Simulation summary

CsLuCdBr₆ (P312) | LDA | V/N 36.5 Å^3/atom
HfTaMoRu (P4mm) | r²SCAN | formation energy from the elements -0.41 eV/atom